DFT results

Y5Ge3 (P6_3/mcm) | DFT (LDA) | N(E) within ~0.4 eV of EF: 0.674 states/eV per atom
PdTeI2 (P2_1/m), two-dimensional crystal, 2 layers | r²SCAN+D3(BJ) | average nearest-neighbour interatomic distance: 2.788 Å | height difference Δz between the highest and lowest atoms: 16.03 Å | average interlayer spacing: 8.758 Å
CsRbF4 (Cmmm) | BLYP | N(E) within ~0.4 eV of EF: 0.713 states/eV per atom
CsMgBi (P4/nmm), (1 0 0) facet, 7.5 Å film | TM | E_vac − E_VBM: 3.24 eV
BaTiAs2O8 (C2/m), neutral Ti antisite on the As site (TiAs), 36-atom cell | DFT-r2SCAN | mean outward relaxation of the nearest neighbours around the defect: 0.119 Å | largest atomic shift in the host crystal: 0.202 Å
CsRb2I3Br6 (C2/m) | PBEsol+D3(BJ) (remark: doubtful: it includes the strain energy of another functional's geometry) | energy of mixing ΔE_mix (reference states: CsIBr2 and RbIBr2, both in space group R-3m): 0.377 meV atom⁻¹
Nb4C2SiGe (P-6m2), (11-20) surface, 6.4 Å film | PET-OMAD-S (machine-learned potential) | surface energy: 2.51 J/m²
Y3Ag3Ga8 (C2/m), Zr substituting for Y (17-fold site), 1 in 6 | DFT (LDA) (remark: doubtful: it includes the strain energy of another functional's geometry) | substitution energy: 1.16 eV
Y5HfP6 (C2/m), (0 1 0) facet, 11.7 Å film | DFT-PBEsol | N(E) within ~0.2 eV of EF: 0.225 states/eV per atom
Ba2UCoO6 (Fm-3m) | DFT-PBEsol | largest on-site spin moment: 2.406 Bohr magnetons
LaRhAsO (P4/nmm), neutral vacancy on the Rh sublattice (VRh), 32-atom cell | PBEsol+DMFT | maximum PM-phase persistent d-shell moment: 0.148 Bohr magnetons | largest instantaneous d-shell moment m_inst: 1.226 Bohr magnetons
La6RuNi4Al3Sn (P-6m2), neutral Ru antisite on the Al site (RuAl), 30-atom cell | DFT-HSE06 (remark: doubtful: the average over energy may be far from the value at the Fermi level itself, and can even change the other way) | N(E) within ~0.4 eV of EF: 0.552 states/eV per atom
Mo2VSnS8 (P3m1), neutral vacancy on the Mo sublattice (v(Mo)) (site 1 of 2), 36-atom cell | rVV10 | N(E) within ~0.4 eV of EF: 0.260 states/eV per atom | spin polarization near EF: -20.40 % | total magnetization of the cell: 2.546 Bohr magnetons | largest on-site spin moment: 0.826 Bohr magnetons
CdGaSbSe (R3m), (11-20) facet, 19.4 Å film | DFT-PBEsol | surface energy: 0.42 J/m²
InAlS2 (Ima2), (0 1 0) facet, 18.0 Å film | DFT-PBEsol | electron affinity χ: 3.94 eV
Hf2Zr3C5 (C2/m) | DFT-PBEsol | V/N: 12.5 Å3/atom
SrRhPF (P4/nmm), Ga substituting for Rh (GaRh), 1 in 8 | DFT-HSE06 | substitution energy: 1.64 eV
MgBeSe2 (Cm), (010) surface, 9.6 Å film | HISS | E_vac − E_VBM: 6.89 eV
scheelite CaWO4 | HSE12 | calculated widest gap in the density of states around EF: 6.053 eV | calculated E_LUMO − E_HOMO: 6.053 eV
Ni6Ge2Si (P-62m), (10-10) facet, 16.7 Å film | optPBE-vdW | calculated VBM–CBM gap: 0.00 eV
Hf2CN4 (P-3m1), (10-11) facet, 14.2 Å film | DFT-PBEsol | electron affinity χ: 2.98 eV
IrCoPtAl (P4mm), (110) surface, 5.9 Å film | DFT (LDA) (remark: doubtful: it includes the strain energy of another functional's geometry) | surface energy: 2.75 J/m²
ScIn2GaO6 (R3) | DFT-PBEsol | bulk modulus B: 180 GPa
Ti2MoFe (P4/mmm), (110) surface, 4.3 Å film | HISS (remark: doubtful: it includes the strain energy of another functional's geometry) | surface energy: 2.84 J/m²